We ran linear response in r²SCAN on Hf₃Tc₃ZnGe₂ (P6̄2m, hexagonal) and found that its electron-phonon coupling λ is 0.68.
When ordered Hf₀.₅Ti₀.₅Si (Amm2, orthorhombic) is calculated with DFT (r2SCAN), the volume is 16 Å³ per atom.
We ran DFT (r2SCAN) on 3C-AlN (temperature: 300) and found that its lattice thermal conductivity in its best direction at 300 K by the Boltzmann equation in r2SCAN is 313.13 W/(m K), its mean lattice thermal conductivity with one isotope of each element at 300 K by the Boltzmann equation in r2SCAN is 313.46 W/(m K), its share of the heat-carrying phonons' scattering that is by four-phonon collisions at 300 K by the Boltzmann equation in r2SCAN is 2 %, its free path beyond which half of the heat is carried at 300 K by the Boltzmann equation in r2SCAN is 170.2 nm, its lattice thermal conductivity along a at 300 K by the Boltzmann equation in r2SCAN is 313.13 W/(m K) and its lattice thermal conductivity along b at 300 K by the Boltzmann equation in r2SCAN is 313.13 W/(m K). As measured, AlN (phase not stated) has a thermal conductivity of 173.2 W/(m K) (ceramic, sintered at 5 GPa, then annealed at 5 GPa, 970 C, 2 h; contains grain-boundary phase; density 3.318 g/cm3).
When Li₂BeGeO₄ (Pc, monoclinic) is calculated with DFT (r2SCAN), the formation energy is -2.4 eV per atom.
When CaSbTe₂ (P4/mmm, tetragonal) (wavelength: 800, thickness: 10) is calculated with PBEsol, for the best-conducting or the mean polarisation, the energy of the lowest plasmon for the best-conducting or the mean polarisation is 14.75 eV.
When LiZnB₃C₃ (C2/m, monoclinic) is calculated with DFT (r2SCAN), the magnetic moment is 0.0 μB per atom.
When KTe₃ (Amm2, orthorhombic) is calculated with r²SCAN+rVV10, the volume is 35 Å³ per atom.
We ran DFT (r2SCAN) on SrB₂O₄ (C2/c, monoclinic) (temperature: 300) and found that its lattice thermal conductivity in its best direction at 300 K by the Boltzmann equation in r2SCAN is 9.64 W/(m K), its lattice thermal conductivity in r2SCAN at 300 K in the worst direction is 1.83 W/(m K), its ratio of the lattice thermal conductivity in r2SCAN at 300 K in the best direction to that in the worst is 5.3, its mean lattice thermal conductivity with one isotope of each element at 300 K by the Boltzmann equation in r2SCAN is 5.01 W/(m K), its mean width of the phonons, as a share of their frequency, in r2SCAN at 300 K is 5.2 % and its share of the lattice thermal conductivity that is tunnelling between modes at 300 K by the Boltzmann equation in r2SCAN is 6 %.
When Mg3Sn (P63/mmc) is calculated with DFT-PBEsol, the phonon-limited resistivity at 300 K is 16 μΩ cm.
We ran DFT (r2SCAN) on B4N4Te3 (P2) and found that its volume is 19 Å³ per atom.
When TiOF₂ (P3₁21, trigonal) is calculated with DFT (r2SCAN), the volume is 14 Å³ per atom.
We ran r²SCAN+D4 on Cu₃I₂Cl (Imm2, orthorhombic) and found that its density is 5.51 g/cm³ and its energy above competing phases is 52 meV/atom.
We ran DFT (r2SCAN) on LaHSe (P6₃/mmc, hexagonal) and found that its formation energy is -1.8 eV per atom.
When Li₃Al₂Nb₃O₁₂ (R3̄, rhombohedral) is calculated with DFT (r2SCAN), the density is 4.36 g/cm³, the energy above competing phases is 127 meV/atom and the cohesive energy is 6.07 eV/atom.
When La₄Ac₂B₂N₇ (C2/m, monoclinic) is calculated with r²SCAN+rVV10, the density is 7.71 g/cm³, the energy above competing phases is 21 meV/atom, the cohesive energy is 6.24 eV/atom and the states at Fermi level is 0.07 per eV per atom.
When RhAs₂ (Pa3̄, cubic) is calculated with DFT-PBEsol, the magnetic moment is 0.0 μB per atom.